First-principles data

| crystal | space group | method | lattice parameter a [Å] | lattice constant c [Å] |
|---|---|---|---|---|
| trigonal NaHgBiF6 | P3, No. 143 | HSE | 6.079 | 3.718 |